DFT results

Calculations on interstitial N in HgCdTeSe (space group R3m) with r²SCAN+rVV10 yield a binding energy of one added N atom of -3.35 eV and a volume that one added N atom takes up of 8.3 Å³. Calculations on interstitial N in Ti5VC4 (space group C2/m) with r2SCAN meta-GGA yield a binding energy of one added N atom of 4.64 eV, a volume that one added N atom takes up of 0.4 Å³ and a change of the cell's net moment with one N atom added of 0.00 μB. With r²SCAN+rVV10, we obtain for an interstitial N atom in indium phosphide InP a binding energy of one added N atom of -2.39 eV, a volume that one added N atom takes up of 12.6 Å³ and a change of the cell's net moment with one N atom added of 1 μB. Calculations on an interstitial N atom in orthorhombic nickel silicide Ni3Si2 (space group Cmcm, #63) with GGA-PBEsol yield a binding energy of one added N atom of -1.38 eV, a volume that one added N atom takes up of 6.2 Å³ and a change of the cell's net moment with one N atom added of 0.00 μB. Calculations on an interstitial N atom in orthorhombic calcium nickel platinum phosphide Ca2NiPtP2 (space group Pmc2_1, #26) with r2SCAN meta-GGA yield a binding energy of one added N atom of -0.77 eV, a volume that one added N atom takes up of 10.4 Å³ and a change of the cell's net moment with one N atom added of 0.00 μB. With r2SCAN meta-GGA, we obtain for an interstitial N atom in orthorhombic Ho-Ni-Al compound HoNi2Al5 (space group Immm, #71) (remark: 4f moments left out) a binding energy of one added N atom of 0.83 eV, a volume that one added N atom takes up of 4.6 Å³ and a change of the cell's net moment with one N atom added of 0.00 μB. Calculations on an interstitial N atom in tetragonal vanadium boride V3B2 (space group P4/mbm, #127) with r2SCAN meta-GGA yield a binding energy of one added N atom of 0.64 eV, a volume that one added N atom takes up of 6.9 Å³ and a change of the cell's net moment with one N atom added of 0.00 μB. With r2SCAN meta-GGA, we obtain for an interstitial N atom in triclinic aluminum germanide AlGe (space group P-1, #2) a binding energy of one added N atom of 0.24 eV, a volume that one added N atom takes up of 9.2 Å³ and a change of the cell's net moment with one N atom added of 0.00 μB.